* amorphous SiO2 with 4.1 OH per nm², band of the O-H stretch of weakly hydrogen-bonded OH bonded to Si (one mode per cell) at the reacting site before the step O-H* + (O)2Hf(C5H5)(NMe2)* → (O)3Hf(C5H5)* + HNMe2 (earlier: HfCp(NMe2)3 binds at O-H and loses NMe2 as HNMe2, then the grafted group loses NMe2 as HNMe2 to another O-H), 1.5 nm² cell: r²SCAN+rVV10 (remark: one small patch, and a learned potential made the glass) mean length of the stretching bonds 0.965 Å, Cartesian force constant between the bond's two atoms (along the bond) 48.3 eV/Å², hydrogen-bond length from H to O 2.50 Å
* (0001) surface of AlN with three quarters of the outermost aluminum atoms bonded to OH and the remainder to H₂O, band of the Al-O stretch of OH bonded to Al (mixed with the motion of the slab's own bonds; the lower in wavenumber of 2 such; 8 modes per cell), 1.0 nm² cell: rev-vdW-DF2 (remark: the slab has an unscreened polarization field) mean length of the stretching bonds 1.778 Å
* hydroxylated (001) surface of monoclinic HfO₂ with 7.6 bridging OH groups per nm², band of the O-H stretch of OH bonded to three Hf (one mode per cell) at the reacting site before the step O-H* + O-HfCl3* → (O)2HfCl2* + HCl (earlier: HfCl4 binds at O-H and loses Cl as HCl; one surface proton had also moved), 1.1 nm² cell: r²SCAN+rVV10 mean length of the stretching bonds 0.967 Å, Cartesian force constant between the bond's two atoms (along the bond) 46.6 eV/Å²
* hydroxylated α-Al₂O₃(0001) slab bearing 15.3 bridging OH per square nanometer of surface, band of the C-C stretch of CH bonded to two C (mixed with the bend of CH bonded to two C; the 2nd highest in wavenumber of 3 such; one mode per cell) at the reacting site after the step O-H* + SiPh(OMe)3 → O-SiPh(OMe)2* + MeOH, 1.4 nm² cell: DFT (PBEsol) (remark: the product may have lower forms) mean length of the stretching bonds 1.402 Å
* clean GaN(10-10), band of the Ga-N stretch of N bonded to two C and Ga (mixed with the antisymmetric Ga-N stretch of N bonded to three Ga and Si; one mode per cell) at the reacting site after the step SiMe3(NMe2) → SiMe3* + NMe2*, 1.0 nm² cell: rev-vdW-DF2 (remark: the product may have lower forms) mean length of the stretching bonds 1.881 Å
* β-Si₃N₄(0001) (NH₂: 6.0 nm⁻², NH: 6.0 nm⁻²), band of the N-N stretch of NH2 bonded to N (one mode per cell) at the reacting site after the step N-MoF5* + N2H4 → N-MoF4(NHNH2)* + HF (earlier: MoF6 binds at N-H and loses F as HF; one surface proton had also moved), 1.5 nm² cell: DFT (PBEsol) (remark: the product may have lower forms) mean length of the stretching bonds 1.371 Å
* bare Si(100), with buckled dimers (p(2×2)), band of the Hf-N stretch of N bonded to two C and Hf (mixed with the rock of CH3 bonded to C; 2 modes per cell) at the reacting site after the step Hf(NEtMe)4 → Hf(NEtMe)3* + NEtMe*, 1.2 nm² cell: rev-vdW-DF2 (remark: the product may have lower forms) mean length of the stretching bonds 2.012 Å
* amorphous InGaZnO₄ slab bearing 6.9 OH per square nanometer of surface, band of the In-O stretch of OH bonded to Ga and In (mixed with the Ga-O stretch of OH bonded to Ga and In; one mode per cell) at the reacting site before the step O-H* + O-AlMe2* → (O)2AlMe* + CH4 (earlier: AlMe3 monomer binds at O-H and loses Me as CH4), 1.2 nm² cell: rev-vdW-DF2 (remark: one small patch, and a learned potential made the glass) mean length of the stretching bonds 2.114 Å
* TiN(111), with a full layer of NH in the places of the next N, band of the antisymmetric Ti-N stretch of NH bonded to three Ti (mixed with the antisymmetric Ti-N stretch of N bonded to Mo and three Ti; 13 modes per cell) at the reacting site after the step N-H* + MoO2Cl2 → N-MoO2Cl* + HCl, 0.9 nm² cell: DFT (PBEsol) (remark: an idealized termination; the product may have lower forms) mean length of the stretching bonds 2.024 Å
* pristine Ru(0001) slab, band of the antisymmetric C-H stretch of CH3 bonded to Ru and Si (2 modes per cell) at the reacting site after the step SiHMe3 → SiMe3* + H*, 1.0 nm² cell: rev-vdW-DF2 (remark: the product may have lower forms) mean length of the stretching bonds 1.103 Å
* pristine Mo(110) slab, band of the Si-C stretch of CH3 bonded to Si (one mode per cell) at the reacting site before the step Cl* + SiMe3* → SiMe3Cl (earlier: SiMe3Cl dissociates at its bond to Cl), 1.1 nm² cell: DFT (PBEsol) mean length of the stretching bonds 1.898 Å
* clean β-Ga₂O₃(010) slab, band of the Hf-O stretch of O bonded to two Ga and Hf (mixed with the Ga-O stretch of O bonded to two Ga and Hf; skeletal bend at Ga bonded to five O; one mode per cell) at the reacting site after the step HfCl4 → HfCl3* + Cl*, 1.4 nm² cell: r²SCAN+rVV10 (remark: other bonds also changed, which the equation doesn't show; the product may have lower forms) mean length of the stretching bonds 2.016 Å, Cartesian force constant between the bond's two atoms (along the bond) 12.7 eV/Å², share of the named motion in the band 45 %